an O vacancy near the interface of amorphous Al2O3 on amorphous InGaZn4O7, 1.4 Å into the amorphous InGaZn4O7 from interface 2, total charge 0, reaction: the O vacancy + H2 → 2 H on its cations / r2SCAN + harmonic transition-state theory (remark: one path at one site in one model; the reactants have a lower arrangement; only H's modes are counted; no tunnelling; not checked against measurements) / kinetic isotope effect on the forward rate, hydrogen over deuterium (at 125 °C): 3.1 / kinetic isotope effect on the forward rate, hydrogen over deuterium (at 400 °C): 2.2
atomic P on the Si-terminated MnP-type RhSi(011) surface, axes b < a < c, 1.3 P atoms/nm², most stable site / RPBE on rescaled rev-vdW-DF2 geometries (remark: the same calculation in rev-vdW-DF2 missed its lab check on pure metals) / adsorption energy (P taken from gaseous PH3 minus 3/2 H2, negative if exothermic): -0.57 eV
OH-terminated amorphous SiO<sub>2</sub> (4.1 OH nm⁻²), reaction [CH3O3S]* + MoO2Cl2 → Cl* + [CH3O3S]MoO2Cl at a full inhibitor layer of methanesulfonic acid (bound by MeSO3H + OH* → CH3SO3* + H2O; 3.4 per nm²), slab cell with a surface area of 1.45 nm² / ωB97M-V//r2SCAN+rVV10 (remark: not checked against measurements; one patch of a glass that a learned potential made; the slab has a lower form) / reaction energy (from the separated reactants to the adsorbed products): -0.17 eV / reaction energy (from the separated reactants to the separated products): 0.67 eV
adsorbate-free CoSi<sub>2</sub>(111) cut to expose an intact Si-Co-Si sandwich layer, N atom (bonded to 2 C and Si, and to Si of the surface) of intact adsorbed SiMe3(NMe2), surface coverage 0.91 nm⁻² / r2SCAN ΔSCF on r2SCAN+rVV10 geometries (remark: its lab check passed, but had no case like this) / core-level N 1s binding energy (from the Fermi level, calibrated to one measured line): 399.58 eV